Calculated properties

According to PBEsol, Na diffusing interstitially in theta-alumina (path: the lowest for long-range travel along one line, charge +1) (remark: not checked against measurements) has a migration energy barrier of 0.31 eV.
According to PBEsol, paired Co and Si vacancies in cobalt monosilicide (CoSi) (P213) (remark: the same calculation in r2SCAN missed its lab check on diffusion in compounds; a lower path may exist) has a migration energy barrier of 1.42 eV and an activation energy for diffusion (formation + migration), stoichiometric crystal at 300 °C of 4.39 eV.
At the PBEsol level, the Cu vacancy on Al/Cu-terminated C2/m CuAl(20-1) (top atoms shifted to the lowest form found in the cut's own cell, cell with β = 125°) (remark: the same calculation in r2SCAN missed its lab check on pure metals' adatoms; this form of the face wouldn't be stable in equilibrium) shows an Em∥, migration barrier in the [0-10] direction of 0.81 eV.
According to r²SCAN, Co diffusing interstitially in 4H-silicon carbide (P63mc) (path: the lowest for long-range travel within one plane, charge +1) (remark: not checked against measurements) has a migration energy barrier of 2.01 eV and a pressure derivative of the migration barrier, dE_m/dP of 6.2 Å3.